Formula	Symmetry	Theory	Result
MoPt6Ag	P4/mmm	DFT (r2SCAN)	elastic constant (C11) 342 GPa; elastic constant (C12) 193 GPa; elastic constant (C13) 208 GPa; elastic constant (C33) 324 GPa; elastic constant (C44) 108 GPa; elastic constant (C66) 99.5 GPa
Ti3NbIn2	P-3m1, #164	DFT (r2SCAN)	elastic constant (C11) 191 GPa; elastic constant (C12) 114 GPa; elastic constant (C13) 62.9 GPa; elastic constant (C33) 214 GPa; elastic constant (C44) 60.4 GPa; elastic constant (C14) 16.0 GPa
ScW4O12	C2/m, #12	r²SCAN+U	elastic constant (C35) -21.4 GPa
Fe3(AsO4)2(O2)4	P-1, #2	r²SCAN+U	elastic constant (C45) 7.7 GPa; elastic constant (C46) 10.4 GPa; elastic constant (C56) 8.3 GPa